Calculated properties

- reaction Ta(HN(CH3)2)(N(CH3)2)2(NH2)* → Ta(N(CH3)2)2(NH2)* + HN(CH3)2* on N-terminated ε-TaN(10-11): RPBE//rev-vdW-DF2 (remark: this method puts whole depositions too far uphill) reaction energy E_rxn, non-interacting separate adsorbates -1.54 eV